Calculations on a single Ru adatom on Co(0001) with 0.25 ML Mo substituted into the top layer with RPBE (remark: functionals disagree on its spin; the added element's arrangement is assumed) yield a nearest-neighbour distance to Co at the saddle point for the most facile hop of 2.31 angstrom, an adatom height at the transition state of the easiest hop, relative to the clean surface's outermost atom of 1.75 angstrom, a Bader partial charge at the lowest-barrier hop's transition state of -0.19 e and an adatom spin moment magnitude (Hirshfeld) at the lowest-barrier hopping saddle point of 1.61 Bohr magnetons. Calculations on a single Mo adatom on bare CoSi2(111), ending in a Si-Co-Si trilayer with r2SCAN+rVV10 yield a nearest-neighbour distance to Co at the saddle point for the most facile hop of 2.31 angstrom, an adatom height at the transition state of the easiest hop, relative to the clean surface's outermost atom of 1.49 angstrom, a Bader partial charge at the lowest-barrier hop's transition state of 0.44 e and an adatom spin moment magnitude (Hirshfeld) at the lowest-barrier hopping saddle point of 2.75 Bohr magnetons. Calculations on a single Ru adatom on a single pseudomorphic layer of Co on Rh(111) with PBEsol (remark: it's partly embedded in the top layer; functionals disagree on its spin; the added element's arrangement is assumed) yield an adatom–Co bond length (shortest) at the most stable site of 2.22 angstrom, a vertical distance above the outermost atom of the clean surface, at the minimum-energy site of 0.65 angstrom, a Bader charge at the most stable site of -0.10 e and an unsigned Hirshfeld spin moment of the adatom in its ground-state adsorption site of 0.29 Bohr magnetons.